free-standing (110) slab of tetragonal (P42/nmc) Hf0.5Zr0.5O2 with 6 cation layers, 1 O replaced (2 F for each) per 26 Å² surface cell per side, layer-by-layer Hf/Zr ordering, indices of the 3.6 × 3.6 × 5.2 Å bulk cell; r2SCAN+rVV10 (remark: not checked against measurements; it may have no barrier to the lower form; only metastable); surface stress along the cell's 5.06 Å edge (positive if tensile): 0.85 N/m; surface stress perpendicular to the cell's 5.06 Å edge (positive if tensile): 2.57 N/m; magnitude of the shear surface stress along the cell's 5.06 Å edge: 0.17 N/m